wurtzite GaN with 8.33% In on the cation sublattice, (0001) film at +3% biaxial strain, one quasi-random Ga44In4N48 cell / r2SCAN+rVV10 / Bader charge of N (average) -1.65 e